First-principles data

## Sn4SiGe3 (Pmm2), neutral Ge vacancy (next to 2 Ge and 2 Sn), 32-atom cell, from the pure elements
SevenNet-0 (machine-learned potential) results
E$_{form}$: 0.3 eV

## V$_2$Mo$_2$Al$_3$ (R$\bar{3}$m)
PET-OMAD-S (machine-learned potential) results
lowest optical phonon frequency at Γ (imaginary shown as negative): 143.7 cm^-1

## Sb$_4$Te$_3$ (R$\bar{3}$m), point defect Be$_\text{Sb}$ (6-fold site), on 1 of 16 sublattice sites
r²SCAN results
calculated energy gap between occupied and unoccupied states: 0.000 eV

## Pb5SnS3Se3 (P3m1), As substituting for S (site 2 of 3), 8.33% As
HSE06 results
calculated width of the largest electronic gap close to E$_F$: 0.461 eV
calculated energy gap between occupied and unoccupied states: 0.000 eV

## Zr$_3$Ag$_5$ (P4/mmm), (110)-oriented surface, d$_{slab}$ = 7.1 Å
HSE06 results
work function φ: 4.1 eV

## Sc$_2$ZrO (P6$_3$/mmc), (11$\bar{2}$0)-oriented surface, d$_{slab}$ = 4.7 Å
HSE06 results
remark: doubtful: it includes the strain energy of another functional's geometry
γ$_{surf}$: 1.5 J/m2

## B8 AlAs, point defect Mg$_\text{Al}$, on 1 of 18 sublattice sites
r2SCAN+D3(BJ) results
D(E) averaged from about 0.4 eV below to about 0.4 eV above E$_F$: 0.255 states/eV per atom

## MgZn5O6 (P2), Cu substituting for Zn (site 1 of 3), 1 in 10
r²SCAN results
net spin magnetic moment per cell: 1 μB
largest local magnetic moment (spin contribution): 0.656 μB

## Hf4Mn2Fe3Co3 (P-1)
HSE06 results
net magnetization: 1.2 μ_B/atom

## InGaSSe (Pmn2$_1$), (100)-oriented surface, d$_{slab}$ = 5.8 Å
LDA results
ionisation energy: 5.4 eV

## Cs$_2$Hg$_3$Se$_4$ (C2/m), point defect Cs$_\text{i}$[0], 36-atom simulation cell
mTASK results
net spin magnetic moment per cell: 0.994 μB
largest local magnetic moment (spin contribution): 0.237 μB

## Ag$_4$SiO$_4$ (P4$_2$/n), (001)-oriented surface, d$_{slab}$ = 9.3 Å
HSE12s results
ionisation energy: 7.0 eV